DFT results

Mn3AuN (P-4m2), +3% biaxial strain in the (110) plane; GGA-PBEsol; V/N: 12.1 Å3/atom